Q: What does DFT-LDA give for layered hexagonal phase of GaN with a scandium cation fraction of 16.7%, constrained to stay flat (+3% biaxial strain relative to the wurtzite phase's (0001) plane, one Ga40Sc8N48 SQS cell) (remark: not checked against measurements)?
A: The cell parameter a is 3.304 Å and the c is 4.654 Å.

Task: estimate the binary-encounter-Bethe (BEB) theory on Hartree-Fock orbitals with an ωB97M-V threshold result for gaseous AlCl(NMe2) (name: chloro(dimethylamido)aluminium) (remark: not checked against measurements).
Answer: Maxwellian electron-impact ionization rate coefficient at T_e = 2 eV 5.6e-16 m³/s, Maxwellian electron-impact ionization rate coefficient at T_e = 3 eV 3.7e-15 m³/s, Maxwellian electron-impact ionization rate coefficient at T_e = 5 eV 2.1e-14 m³/s and Maxwellian electron-impact ionization rate coefficient at T_e = 10 eV 1e-13 m³/s

Q: What does LAK on r2SCAN geometries give for an O atom (bonded to 4 In; 3.52 Å from the defect) at interstitial H (charge -1; as a hydroxyl; nearest metals Ga at 2.4 Å, In at 2.6 Å, In at 2.7 Å, Ga at 2.7 Å and Ga at 2.9 Å) in InGaZnO4 (amorphous, low density, 5.53 g/cm³) (remark: such values missed their lab check; a learned potential made the glass; metals trap two of the electrons, and in HSE06 such forms are almost never as stable as charge +1)?
A: The ¹⁷O quadrupole coupling C_Q (eQV_zz/h) is -2.15 MHz.

Q: What does GGA-PBEsol give for B3-type Ga0.75Sc0.25N with In at 16.7% cation-site occupancy (fully relaxed, single Ga28Sc12In8N48 SQS) (remark: not checked against measurements)?
A: The energy relative to the wurtzite phase is 41.5 meV per formula unit.

Q: What does rev-vdW-DF2 give for an ordered monolayer of the alkyne C20H38 (R-C≡CH → RCC* + ½ H2, R = octadecyl) on bare Cu(100) (5.26 molecules per nm², 2 per cell) (remark: this kind of calculation missed its lab check)?
A: The adlayer thickness from the outermost atom of the uncoated surface to that of the adsorbates, disregarding hydrogen is 22.3 Å.

Q: What does scalar-relativistic CCSD(T) give for an isolated pair of neutral C and Zr atoms (lowest electronic state found, head-on collision, by centre-of-mass energy) (remark: not checked against measurements)?
A: The distance of closest approach r_0 at E = 1 eV is 1.336 Å, the distance of closest approach r_0 at E = 3 eV is 1.290 Å, the distance of closest approach r_0 at E = 10 eV is 1.182 Å, the distance of closest approach r_0 at E = 30 eV is 1.028 Å, the distance of closest approach r_0 at E = 300 eV is 0.605 Å and the distance of closest approach r_0 at E = 1000 eV is 0.3972 Å.

Task: estimate the rev-vdW-DF2 result for an ordered monolayer of the phosphonic acid C11H26NO3P (R-PO(OH)2 → RPO3H* + ½ H2, R = 11-aminoundecyl) on bare (0001)-oriented ruthenium surface (surface density 4.54 molecules per nm², 2 in each cell).
Answer: tail gauche bond count 0 per cell, average number of molecule–surface bonds 3 per molecule and mean molecule–substrate oxygen–ruthenium bond distance 2.23 Å

Q: What does r2SCAN+rVV10 give for HfO2 (polar orthorhombic Pca2₁) doped with Pb on 6.25% of the cation sublattice and charge-balanced by vacancies on 3.12% of O sites (fully relaxed, single Hf30Pb2O62 SQS)?
A: The calculated density is 10.485 g cm⁻³ and the effective polar vibrational mode frequency is 300 1/cm.

Q: What does DD-r2SCAN give for O-site F in tetragonal hafnium orthosilicate (HfSiO4) in I41/amd, #141 (global-minimum configuration found for each charge state) (remark: not checked against measurements)?
A: The lowest principal value of the elastic dipole tensor for q = +1, E_F = E_VBM (positive = expansive) is -1.4 eV, the intermediate principal value of the force dipole tensor (elastic dipole, positive for dilation of the crystal) in the +1 charge state, E_F at the valence band top is 1.1 eV and the largest elastic dipole eigenvalue at charge +1, Fermi energy at the valence-band maximum (positive if the lattice expands) is 4.9 eV.

Q: What does rev-vdW-DF2 give for the splitting of adsorbed CH3CH2CH2 into adsorbed CH3CH2CH and one hydrogen adatom on the silicon-terminated (210) face of HfSi (axis lengths b < c < a)?
A: The breaking C-H bond distance at the TS is 1.62 Å, the TS imaginary mode frequency with a frozen slab (absolute value) is 834 1/cm, the total net Bader charge of the adsorbed species in the TS geometry is -1.22 e and the ZPE correction to the forward barrier is -0.16 eV.

Task: estimate the B3LYP-D4/C-PCM result for the second transition state in the aqueous cleavage of the Si-H bond of Si(OSiH3)(SiH3)(OH)-H (a cluster model of silicon with oxygen) by HF2⁻ (3 further explicit waters, etchant at 1 mol/L, associative path; at this point: Si-H breaks and H transfer).
Answer: silicon–hydrogen separation along the bond to the leaving group 1.765 Å and absolute value of the imaginary frequency 386 1/cm

Q: What does LAK with a full core hole on r2SCAN geometries give for an O atom (neighbours Ga at 1.92 Å (which has 4 O), Zn at 1.99 Å (4 O), Ga at 2.06 Å (3 O), In at 2.39 Å (6 O); 3.6 Å from the defect) at an O vacancy (charge 0; the missing O was bonded to 3 Ga; nearest metals Ga at 1.6 Å, Ga at 1.8 Å, Ga at 2.4 Å, Zn at 2.7 Å and Ga at 3.5 Å) in amorphous In-Ga-Zn oxide (In:Ga:Zn = 1:2:1) (remark: such values missed their lab check; a learned potential made the glass)?
A: The defect-induced shift of the same atom's O K-edge onset is 0.24 eV and the shift of the intensity-weighted mean energy of the O K-edge absorption vs. the same atom with the defect absent is -0.19 eV.

Q: What does ωB97M-V/SMD//B3LYP-D4 give for the aqueous cleavage of the Si-N bond of Si(CH3)(OH)2-NHSiH3 (a cluster model of SiCN) by F⁻ (3 further explicit waters, etchant at 1 mol/L, associative path) (remark: this method missed its lab check)?
A: The electronic energy of the product complex relative to the isolated reactants is -63.5 kJ/mol.

Q: What does PBEsol at r2SCAN's lattice give for interstitial H in HfO2 in Pca21 (charge +1, C1 symmetry, local vibrational mode: the 3rd highest of 3, a bend or wag of H across its bond to O) (remark: may lie within the host's longitudinal optical band)?
A: The mode frequency (harmonic) is 804 1/cm.

Q: What does LC-ωPBE-D3(BJ)/SMD//B3LYP-D4 give for the reaction SiF2(SiH3)2 + H2O → SiF2(OH)(SiH3) + SiH4 in aqueous solution (undissociated solutes at 1 mol L⁻¹ in pure water, no explicit solvent molecules) (remark: checked against only a few measurements)?
A: The ΔG_rxn at 25 °C is -120.1 kJ/mol.

Task: estimate the GGA-PBEsol result for the band of the rock of CH3 bonded to C (the lower in wavenumber of 2 such; 2 modes per cell) at the reacting site after the step N-H* + Hf(MeCp)2Me(OMe) → N-Hf(MeCp)2(OMe)* + CH4 on β-Si3N4(0001) with 6.0 NH2 and 6.0 NH per nm² (1.5 nm² cell) (remark: such values missed their lab check in r2SCAN+rVV10; the product may have lower forms).
Answer: ω_harm (intensity-weighted mean) 949 1/cm